First-principles data

Crystal & Space group & System & Method & Computed band gap [eV] & measured \\
\hline
Tl2GeSeTe & P21/m & - & hybrid DFT (HSE06) & 0.89 & - \\
WTi2VC4 (tungsten titanium vanadium carbide) & Pmm2 & - & DFT (r2SCAN) & 0.00 & - \\
BeSe (beryllium selenide) & P-3m1 & - & r2SCAN+D3(BJ) & 3.44 & BeSe (F-43m): band gap = 4.2 eV \\
PoTe3Se8 & P2/m & - & rVV10 & 0.00 & - \\
Mg4RhAu intermetallic & P4/mmm & - & DFT-PBEsol & 0.00 & - \\
Co2SnGe2 (cobalt tin germanide) & P-3m1 & - & HSE12s+SOC & 0.00 & - \\
stannite Cu2CdGeS4 & - & - & DFT (r2SCAN) & 0.77 & Cu2CdGeS4 (orthorhombic, Pmn21): band gap = 2.05 eV \\
Al4 As4 Ga1 Sb1 & Imm2 & - & GW (G0W0 from r2SCAN) & 1.88 & - \\
TiWCu & P4/nmm & +1.2% biaxial strain in the (110) plane & hybrid DFT (HSE06) & 0.00 & - \\
Ta5Rh2 intermetallic & I4/mmm & - & PBEsol+DMFT & 0.00 & - \\
Ge1 O8 Si3 & R-3 & - & hybrid DFT (HSE06) & 4.92 & - \\
TeO2 & C2 & - & hybrid DFT (HSE06) & 4.00 & TeO2 (amorphous): optical gap = 3.79 eV (UV optical absorption) \\
HfZr3CN2 & Imm2 & - & HSE03+SOC & 0.00 & - \\
HfTe2 & C2/m & - & HSE06+D3(BJ) & 0.00 & - \\
Ni3S (nickel sulfide) & Cmcm & biaxial ε∥ = +4.5%, (001) plane & OFR2 & 0.00 & - \\
Ge1 Si5 & Imm2 & - & GLLB-SC & 0.98 & - \\